r2SCAN predicts that Au1 H2 Zr2 [I4/mmm] has an energy of formation of -0.57 eV per atom.
r2SCAN gives Ba1 O4 Sb2 [C2/m] an energy of formation of -1.98 eV per atom.
r2SCAN+rVV10 gives Li2 O3 Te1 [Cmc21] an energy of formation of -1.73 eV per atom.
r2SCAN predicts that Sm2MoSiO8 [P-1] (no spin) has an energy of formation of -3.15 eV per atom.
r2SCAN gives Mg6HfAlB4 [P-6m2] an energy of formation of -0.27 eV per atom.
r2SCAN predicts that ordered Rb1.5Na0.5Pb2O3 [R3] has an energy of formation of -1.37 eV per atom.
r2SCAN+rVV10 predicts that Cs4Br9Cl3 [Pm] has an energy of formation of -1.20 eV per atom.
r2SCAN predicts that Tl2GeF6 [Fm-3m] has an energy of formation of -2.46 eV per atom.
r2SCAN+rVV10 gives AgI2Cl [Cm] an energy of formation of -0.27 eV per atom.
r2SCAN+rVV10 predicts that B3 Cl1 Na4 O12 Si3 [P-43n] has an energy of formation of -2.69 eV per atom.
r2SCAN predicts that BaTl2 [P63/mmc] has an energy of formation of -0.51 eV per atom.
PBEsol predicts that Au1 Ga1 Te2 [I-42d] has an energy of formation of -0.18 eV per atom.
r2SCAN gives K1 Li1 Na1 Pd3 [R3m] an energy of formation of -0.17 eV per atom.
r2SCAN gives NaCaSbTe3 [P3m1] an energy of formation of -0.95 eV per atom.
r2SCAN gives Ba1 Ga3 Pd1 [Cmcm] an energy of formation of -0.62 eV per atom.
r2SCAN+rVV10 predicts that C4 O4 Sr1 [P4/m] has an energy of formation of -1.22 eV per atom.
r2SCAN gives WMo2Te2O15 [P1] an energy of formation of -1.61 eV per atom.
r2SCAN predicts that Ge2 Li4 Th1 [R-3m] has an energy of formation of -0.55 eV per atom.
r2SCAN+rVV10 predicts that In4 S4 Si1 [Cc] has an energy of formation of -0.54 eV per atom.
r2SCAN predicts that Ce1 Rh6 Si4 [P-6m2] has an energy of formation of -1.03 eV per atom.
r2SCAN+rVV10 gives Pd2InSe3 [P-3m1] an energy of formation of -0.46 eV per atom.
r2SCAN gives Cd1 Hg4 Mg4 Na2 [Ibam] an energy of formation of -0.19 eV per atom.
r2SCAN+rVV10 predicts that Br2 O1 Sn2 [C2/m] has an energy of formation of -1.03 eV per atom.
r2SCAN+rVV10 gives H6 K3 O6 Rh1 [R-3c] an energy of formation of -1.33 eV per atom.